{"formula": "diffusion of the pair of substitutional Cl and a vacancy on Al sites along the coincidence interface of Al3Sc(111) with O-terminated α-quartz SiO2(0001)", "case": "surface cell ratio 3:4, misorientation 30°, ε1 = 1.7% and ε2 = 1.7% in SiO2", "xc": "PBEsol", "remark": "the same calculation in r2SCAN missed its lab check; an idealized interface; a lower structure may exist", "energy of the defect at the boundary minus that of the same defect in bulk Al3Sc [eV]": -4.25}
{"formula": "diffusion of the pair of substitutional Cl and a vacancy on Al sites along the Σ5 (210)[001] symmetric tilt grain boundary in L12 Al3Sc", "xc": "RPBE", "remark": "not checked against measurements", "energy of the defect at the boundary minus that of the same defect in bulk Al3Sc [eV]": -2.07}